Relaxed structures from a DFT study of the etch step *Ga + *NH + HF(g) + H2O(g) → *Ga-F + *NH-H + H2O(g) (HF splitting its H-F bond over Ga and NH, with H2O as the proton's relay) on GaN(10-10), with one NH2 on each top Ga and one H on each top N

They can include metastable forms, forms that only their symmetry keeps from distorting, and reference structures, such as a clean host or a free molecule. Many lattices were held, and may come from another functional. Learned potentials proposed many of the starting structures, and made any amorphous part.

A slab (1 F, 48 Ga, 37 H and 60 N atoms), relaxed in r2SCAN+rVV10 with the first 72 atoms held:
146
Lattice="10.8451 0 0 -4.9375 9.0948 0 0 0 27.5" pbc="T T F"
H 2.153 0.94 6
H 4.947 2.454 6.001
H 7.739 3.969 6
H -0.313 5.485 6.001
H 2.476 7.003 6
H 5.271 8.517 6.001
H 4.32 0.944 6.148
H 7.113 2.458 6.148
H -0.94 3.975 6.149
H 1.854 5.49 6.149
H 4.644 7.007 6.148
H -3.407 8.523 6.148
N 1.445 0.383 6.471
N 4.237 1.899 6.471
N 7.03 3.414 6.471
N -1.023 4.93 6.472
N 1.769 6.446 6.472
N 4.561 7.962 6.471
H 8.385 1.216 7.479
H 0.332 2.733 7.479
H 3.125 4.248 7.479
H 5.918 5.764 7.479
H -2.135 7.279 7.479
H 0.656 8.796 7.479
Ga 1.394 0.711 8.309
Ga 4.186 2.227 8.309
Ga 6.979 3.743 8.309
Ga -1.074 5.258 8.309
Ga 1.718 6.775 8.31
Ga 4.51 8.29 8.309
N 8.537 0.934 8.448
N 0.484 2.45 8.448
N 3.276 3.966 8.448
N 6.068 5.481 8.448
N -1.985 6.997 8.448
N 0.807 8.513 8.448
Ga 6.809 0.778 9.312
N 3.084 0.95 9.274
Ga -1.244 2.294 9.312
N 5.876 2.466 9.274
Ga 1.548 3.81 9.312
N 8.668 3.982 9.274
Ga 4.341 5.326 9.312
N 0.615 5.498 9.275
Ga -3.712 6.841 9.312
N 3.407 7.013 9.274
Ga -0.92 8.357 9.312
N 6.199 8.529 9.274
N 7.122 0.198 11.127
Ga 2.79 1.514 11.105
N -0.93 1.714 11.127
Ga 5.582 3.03 11.106
N 1.862 3.23 11.127
Ga 8.374 4.546 11.106
N 4.654 4.745 11.127
Ga 0.321 6.062 11.106
N -3.399 6.261 11.127
Ga 3.113 7.577 11.106
N -0.607 7.777 11.128
Ga 5.905 9.093 11.105
Ga 5.421 0.001 12.048
N 1.697 0.198 12.031
Ga 8.213 1.517 12.047
N 4.489 1.714 12.031
Ga 0.16 3.033 12.048
N 7.282 3.229 12.032
Ga 2.952 4.549 12.048
N -0.771 4.745 12.031
Ga 5.745 6.064 12.048
N 2.021 6.261 12.031
Ga -2.309 7.58 12.048
N 4.813 7.777 12.031
Ga 1.395 0.751 13.872
N 8.506 0.942 13.869
Ga 4.189 2.263 13.868
N 0.464 2.466 13.873
Ga 6.958 3.796 13.856
N 3.273 3.983 13.869
Ga -1.079 5.314 13.856
N 6.056 5.523 13.9
Ga 1.723 6.839 13.854
N -2.01 7.023 13.895
Ga 4.511 8.33 13.867
N 0.765 8.535 13.897
N 0.641 5.506 14.738
Ga 6.812 0.751 14.814
N 3.095 0.941 14.807
Ga 9.589 2.275 14.77
N 5.885 2.47 14.793
Ga 1.566 3.795 14.77
N 8.662 3.991 14.751
Ga 4.35 5.305 14.813
N 3.418 7.021 14.797
N 6.211 8.533 14.805
Ga -3.687 6.832 14.862
Ga -0.926 8.312 14.865
Ga 10.768 0.026 16.599
N 7.098 0.195 16.644
Ga 2.792 1.581 16.597
N 9.853 1.718 16.588
Ga 5.564 3.042 16.618
N 1.865 3.268 16.595
Ga 8.352 4.534 16.567
N 4.651 4.745 16.641
Ga 0.381 6.051 16.557
Ga 3.1 7.602 16.621
N -3.375 6.285 16.722
N -0.605 7.717 16.711
N -0.736 4.702 17.346
N 4.502 1.676 17.501
Ga 0.143 3.014 17.492
N 7.289 3.211 17.493
N 2.055 6.235 17.499
N 4.828 7.745 17.508
N 1.486 0.546 17.586
Ga 8.2 1.49 17.598
Ga 2.961 4.516 17.609
Ga 5.753 6.016 17.631
Ga 0.484 9.04 17.656
Ga -1.996 7.052 17.922
H -2.938 9 18.202
H 1.19 1.199 18.347
H -0.889 4.966 18.346
H 4.309 2.034 18.445
H 7.089 3.606 18.422
H 1.839 6.631 18.424
H 4.67 8.117 18.451
F -1.87 8.503 19.154
N 8.599 0.892 19.346
N 0.385 2.513 19.301
N 3.248 3.844 19.35
N 6.008 5.293 19.355
N -1.835 5.916 19.446
N 0.981 8.404 19.372
H -2.67 5.336 19.547
H 8.015 0.1 19.606
H -0.351 1.88 19.612
H 2.535 3.151 19.583
H 5.228 4.691 19.619
H 0.151 7.992 19.795
H 0.408 3.298 19.945
H 6.135 0.089 19.989
H 8.45 1.597 20.063
H 3.18 4.557 20.071
H 6.142 5.968 20.101
H -1.797 6.503 20.273

A slab (1 F, 48 Ga, 37 H and 60 N atoms), relaxed in r2SCAN+rVV10 with the first 72 atoms held:
146
Lattice="10.8451 0 0 -4.9375 9.0948 0 0 0 27.5" pbc="T T F"
H 2.153 0.94 6
H 4.947 2.454 6.001
H 7.739 3.969 6
H -0.313 5.485 6.001
H 2.476 7.003 6
H 5.271 8.517 6.001
H 4.32 0.944 6.148
H 7.113 2.458 6.148
H -0.94 3.975 6.149
H 1.854 5.49 6.149
H 4.644 7.007 6.148
H -3.407 8.523 6.148
N 1.445 0.383 6.471
N 4.237 1.899 6.471
N 7.03 3.414 6.471
N -1.023 4.93 6.472
N 1.769 6.446 6.472
N 4.561 7.962 6.471
H 8.385 1.216 7.479
H 0.332 2.733 7.479
H 3.125 4.248 7.479
H 5.918 5.764 7.479
H -2.135 7.279 7.479
H 0.656 8.796 7.479
Ga 1.394 0.711 8.309
Ga 4.186 2.227 8.309
Ga 6.979 3.743 8.309
Ga -1.074 5.258 8.309
Ga 1.718 6.775 8.31
Ga 4.51 8.29 8.309
N 8.537 0.934 8.448
N 0.484 2.45 8.448
N 3.276 3.966 8.448
N 6.068 5.481 8.448
N -1.985 6.997 8.448
N 0.807 8.513 8.448
Ga 6.809 0.778 9.312
N 3.084 0.95 9.274
Ga -1.244 2.294 9.312
N 5.876 2.466 9.274
Ga 1.548 3.81 9.312
N 8.668 3.982 9.274
Ga 4.341 5.326 9.312
N 0.615 5.498 9.275
Ga -3.712 6.841 9.312
N 3.407 7.013 9.274
Ga -0.92 8.357 9.312
N 6.199 8.529 9.274
N 7.122 0.198 11.127
Ga 2.79 1.514 11.105
N -0.93 1.714 11.127
Ga 5.582 3.03 11.106
N 1.862 3.23 11.127
Ga 8.374 4.546 11.106
N 4.654 4.745 11.127
Ga 0.321 6.062 11.106
N -3.399 6.261 11.127
Ga 3.113 7.577 11.106
N -0.607 7.777 11.128
Ga 5.905 9.093 11.105
Ga 5.421 0.001 12.048
N 1.697 0.198 12.031
Ga 8.213 1.517 12.047
N 4.489 1.714 12.031
Ga 0.16 3.033 12.048
N 7.282 3.229 12.032
Ga 2.952 4.549 12.048
N -0.771 4.745 12.031
Ga 5.745 6.064 12.048
N 2.021 6.261 12.031
Ga -2.309 7.58 12.048
N 4.813 7.777 12.031
Ga 1.397 0.754 13.872
N 8.504 0.935 13.868
Ga 4.191 2.271 13.864
N 0.466 2.469 13.875
Ga 6.959 3.796 13.853
N 3.268 3.989 13.872
Ga -1.078 5.316 13.856
N 6.054 5.521 13.896
Ga 1.724 6.843 13.856
N -2.01 7.023 13.894
Ga 4.518 8.327 13.872
N 0.758 8.534 13.904
N 8.67 3.978 14.735
Ga 6.809 0.75 14.815
N 3.099 0.95 14.798
Ga 9.589 2.266 14.764
N 5.886 2.473 14.792
Ga 1.56 3.807 14.777
Ga 4.352 5.309 14.818
N 0.635 5.523 14.752
N 3.418 7.023 14.802
N -4.625 8.533 14.814
Ga -3.686 6.822 14.859
Ga -0.94 8.318 14.869
Ga 10.782 0.045 16.61
N 7.086 0.183 16.646
Ga 2.82 1.591 16.585
N 9.84 1.718 16.589
Ga 5.572 3.058 16.616
N 1.865 3.266 16.596
Ga 8.349 4.494 16.551
N 4.65 4.757 16.647
Ga 0.353 6.079 16.569
Ga 3.115 7.604 16.629
N -3.377 6.219 16.69
N -0.675 7.745 16.747
N -0.741 4.695 17.33
N 4.515 1.695 17.506
Ga 0.141 3.005 17.483
N 7.291 3.194 17.491
N 2.041 6.245 17.5
N 4.844 7.751 17.511
N 1.532 0.584 17.581
Ga 8.191 1.476 17.612
Ga 2.962 4.519 17.602
Ga 0.471 9.054 17.644
Ga 5.771 6.025 17.655
Ga -2.085 6.987 17.928
H -3.172 8.889 18.197
H 1.257 1.24 18.342
H -0.776 4.979 18.324
H 4.31 2.088 18.435
H 7.101 3.626 18.408
H 1.849 6.593 18.444
H 4.691 8.129 18.454
F -3.349 7.744 19.141
N 8.549 0.842 19.35
N 0.371 2.536 19.304
N 3.253 3.826 19.334
N 6.122 5.243 19.331
N 0.855 8.49 19.402
N -1.314 6.146 19.495
H 7.829 0.164 19.609
H -0.314 1.852 19.621
H 2.477 3.219 19.601
H 5.369 4.648 19.665
H 0.326 7.67 19.685
H -2.031 5.468 19.77
H 0.34 3.324 19.944
H 6.337 5.932 20.044
H 5.642 0.103 20.114
H 8.509 1.571 20.057
H 3.314 4.537 20.058
H -1.402 6.846 20.232

A slab (1 F, 48 Ga, 37 H and 60 N atoms), relaxed in r2SCAN+rVV10 with the first 72 atoms held:
146
Lattice="10.8451 0 0 -4.9375 9.0948 0 0 0 27.5" pbc="T T F"
H 2.153 0.94 6
H 4.947 2.454 6.001
H 7.739 3.969 6
H -0.313 5.485 6.001
H 2.476 7.002 6
H 5.27 8.517 6.001
H 4.32 0.944 6.148
H 7.113 2.458 6.148
H -0.94 3.975 6.149
H 1.854 5.49 6.149
H 4.644 7.007 6.148
H -3.407 8.523 6.148
N 1.445 0.383 6.471
N 4.237 1.899 6.471
N 7.03 3.414 6.471
N -1.023 4.93 6.472
N 1.769 6.446 6.472
N 4.561 7.962 6.471
H 8.385 1.216 7.479
H 0.332 2.733 7.479
H 3.125 4.248 7.479
H 5.918 5.764 7.479
H -2.136 7.279 7.479
H 0.656 8.796 7.479
Ga 1.394 0.711 8.309
Ga 4.186 2.227 8.309
Ga 6.978 3.742 8.309
Ga -1.074 5.258 8.31
Ga 1.718 6.775 8.31
Ga 4.51 8.29 8.309
N 8.537 0.934 8.448
N 0.484 2.45 8.448
N 3.276 3.966 8.448
N 6.068 5.481 8.448
N -1.985 6.997 8.448
N 0.807 8.513 8.448
Ga 6.809 0.778 9.312
N 3.084 0.95 9.274
Ga -1.244 2.294 9.312
N 5.876 2.466 9.274
Ga 1.548 3.81 9.312
N 8.668 3.982 9.274
Ga 4.341 5.326 9.312
N 0.615 5.498 9.275
Ga -3.712 6.842 9.312
N 3.407 7.013 9.274
Ga -0.92 8.357 9.312
N 6.199 8.529 9.274
N 7.122 0.198 11.128
Ga 2.79 1.514 11.105
N -0.93 1.714 11.127
Ga 5.582 3.03 11.106
N 1.862 3.23 11.127
Ga 8.374 4.546 11.106
N 4.654 4.746 11.127
Ga 0.321 6.062 11.106
N -3.399 6.261 11.127
Ga 3.113 7.577 11.106
N -0.607 7.777 11.128
Ga 5.905 9.093 11.105
Ga 5.421 0.001 12.048
N 1.697 0.198 12.031
Ga 8.213 1.517 12.047
N 4.49 1.714 12.031
Ga 0.16 3.033 12.048
N 7.282 3.229 12.032
Ga 2.952 4.549 12.048
N -0.771 4.745 12.031
Ga 5.744 6.064 12.048
N 2.021 6.261 12.031
Ga -2.309 7.58 12.048
N 4.813 7.777 12.031
Ga 1.398 0.749 13.87
N 8.517 0.952 13.878
Ga 4.179 2.279 13.861
N 0.472 2.467 13.878
Ga 6.976 3.794 13.862
N 3.256 3.995 13.885
Ga -1.074 5.311 13.861
N 6.051 5.507 13.885
Ga 1.713 6.82 13.863
N -2.008 7.02 13.889
Ga 4.512 8.332 13.867
N 0.778 8.531 13.88
Ga 6.805 0.759 14.782
N 3.097 0.958 14.793
Ga -1.227 2.27 14.787
N 5.88 2.472 14.777
Ga 1.556 3.79 14.807
N -2.159 3.981 14.771
Ga 4.357 5.312 14.827
N 0.624 5.505 14.791
Ga 7.143 6.811 14.841
N 3.411 7.02 14.785
Ga -0.919 8.332 14.829
N 6.211 8.526 14.793
N 7.111 0.199 16.623
Ga 2.792 1.533 16.612
N -0.914 1.689 16.626
Ga 5.562 3.085 16.587
N 1.854 3.222 16.645
Ga -2.474 4.577 16.586
Ga 0.278 6.086 16.609
Ga 3.091 7.588 16.598
Ga 5.914 9.065 16.622
N 4.657 4.778 16.658
N -3.394 6.257 16.671
N -0.622 7.792 16.668
N 7.3 3.207 17.426
N 1.736 0.186 17.485
Ga 8.21 1.532 17.451
N 4.513 1.714 17.502
N -0.756 4.696 17.476
N 2.014 6.239 17.476
N 4.779 7.74 17.483
Ga 0.169 3.002 17.589
Ga 2.977 4.521 17.571
Ga 0.487 9.085 17.588
Ga -2.341 7.513 17.741
Ga 5.835 6.061 17.79
H 1.503 0.429 18.448
H 4.305 2.095 18.433
H 7.071 3.628 18.353
H -0.959 5.136 18.394
H 1.866 6.514 18.446
H 4.694 8.06 18.449
F 6.726 7.419 19.121
N 6.028 4.888 19.288
N -1.538 6.794 19.318
N 8.381 1.232 19.426
N 0.183 2.431 19.418
N 3.129 3.925 19.37
N 1.023 8.808 19.42
H 5.242 4.276 19.486
H 7.749 0.448 19.681
H 9.375 1.186 19.693
H 2.218 3.607 19.692
H -0.857 7.439 19.705
H 0.98 7.847 19.745
H 1.025 1.974 19.754
H 8.01 2.062 19.883
H 3.413 4.657 20.016
H -2.284 6.725 20.004
H 5.365 0.233 20.063
H 0.017 3.209 20.054
H 6.232 5.432 20.119

A slab (1 F, 48 Ga, 37 H and 60 N atoms), relaxed in r2SCAN+rVV10 with the first 72 atoms held:
146
Lattice="10.8451 0 0 -4.9375 9.0948 0 0 0 27.5" pbc="T T F"
H 2.153 0.94 6
H 4.947 2.454 6.001
H 7.739 3.969 6
H -0.313 5.485 6.001
H 2.476 7.003 6
H 5.271 8.517 6.001
H 4.32 0.944 6.148
H 7.113 2.458 6.148
H -0.94 3.975 6.149
H 1.854 5.49 6.149
H 4.644 7.007 6.148
H -3.407 8.523 6.148
N 1.445 0.383 6.471
N 4.237 1.899 6.471
N 7.03 3.414 6.471
N -1.023 4.93 6.472
N 1.769 6.446 6.472
N 4.561 7.962 6.471
H 8.385 1.216 7.479
H 0.332 2.733 7.479
H 3.125 4.248 7.479
H 5.918 5.764 7.479
H -2.135 7.279 7.479
H 0.656 8.796 7.479
Ga 1.394 0.711 8.309
Ga 4.186 2.227 8.309
Ga 6.979 3.743 8.309
Ga -1.074 5.258 8.309
Ga 1.718 6.775 8.31
Ga 4.51 8.29 8.309
N 8.537 0.934 8.448
N 0.484 2.45 8.448
N 3.276 3.966 8.448
N 6.068 5.481 8.448
N -1.985 6.997 8.448
N 0.807 8.513 8.448
Ga 6.809 0.778 9.312
N 3.084 0.95 9.274
Ga -1.244 2.294 9.312
N 5.876 2.466 9.274
Ga 1.548 3.81 9.312
N 8.668 3.982 9.274
Ga 4.341 5.326 9.312
N 0.615 5.498 9.275
Ga -3.712 6.841 9.312
N 3.407 7.013 9.274
Ga -0.92 8.357 9.312
N 6.199 8.529 9.274
N 7.122 0.198 11.127
Ga 2.79 1.514 11.105
N -0.93 1.714 11.127
Ga 5.582 3.03 11.106
N 1.862 3.23 11.127
Ga 8.374 4.546 11.106
N 4.654 4.745 11.127
Ga 0.321 6.062 11.106
N -3.399 6.261 11.127
Ga 3.113 7.577 11.106
N -0.607 7.777 11.128
Ga 5.905 9.093 11.105
Ga 5.421 0.001 12.048
N 1.697 0.198 12.031
Ga 8.213 1.517 12.047
N 4.489 1.714 12.031
Ga 0.16 3.033 12.048
N 7.282 3.229 12.032
Ga 2.952 4.549 12.048
N -0.771 4.745 12.031
Ga 5.745 6.064 12.048
N 2.021 6.261 12.031
Ga -2.309 7.58 12.048
N 4.813 7.777 12.031
Ga 1.687 6.816 13.835
Ga 1.401 0.749 13.877
N 8.514 0.964 13.879
Ga 4.181 2.271 13.866
N 0.467 2.463 13.878
Ga 6.982 3.803 13.861
N 3.258 3.99 13.878
Ga -1.077 5.312 13.865
N 6.051 5.516 13.882
N -2.004 7.026 13.889
Ga 4.513 8.357 13.857
N 0.789 8.539 13.89
Ga 6.808 0.79 14.807
N 3.104 0.947 14.794
Ga -1.235 2.281 14.808
N 5.884 2.49 14.775
Ga 1.561 3.778 14.81
N -2.163 3.991 14.781
Ga 4.361 5.295 14.808
N 0.631 5.498 14.785
Ga -3.695 6.817 14.846
N 3.424 7.017 14.761
N 6.192 8.523 14.81
Ga -0.906 8.326 14.854
Ga 2.78 7.592 16.424
Ga 0.017 0.053 16.61
Ga 2.814 1.506 16.63
N 9.91 1.709 16.638
Ga 5.593 3.058 16.6
N 1.877 3.208 16.626
Ga -2.454 4.583 16.607
N 4.654 4.768 16.638
Ga 0.285 6.055 16.619
N 7.105 0.23 16.652
N -3.384 6.277 16.668
N -0.59 7.762 16.677
N 1.706 0.166 17.481
N 4.547 1.725 17.486
N 7.311 3.22 17.466
N -0.73 4.683 17.479
N 2.063 6.214 17.473
Ga 8.229 1.517 17.6
Ga 0.203 2.986 17.623
Ga 2.969 4.494 17.593
Ga 5.841 5.921 17.652
Ga -2.226 7.584 17.79
Ga 0.377 9.037 17.835
N 5.135 7.808 17.915
H 4.186 7.846 18.297
H 1.553 0.595 18.407
H 4.339 2.073 18.427
H 7.115 3.591 18.408
H -0.962 5.093 18.405
H 1.853 6.708 18.378
H 5.692 8.096 18.726
F -1.208 8.929 19.098
N 0.537 2.313 19.348
N -2.074 6.469 19.304
N 1.357 8.232 19.267
N 8.562 1.315 19.444
N 3.276 3.918 19.363
N 6.023 5.14 19.357
H -2.807 5.794 19.495
H 2.759 3.072 19.589
H 5.2 4.567 19.57
H 2.081 8.86 19.601
H -0.376 2.016 19.704
H 8.864 0.442 19.856
H 0.855 3.041 19.982
H 0.701 8.104 20.032
H 7.872 1.728 20.06
H 3.019 4.605 20.067
H 6.15 5.785 20.13
H -1.867 6.994 20.145
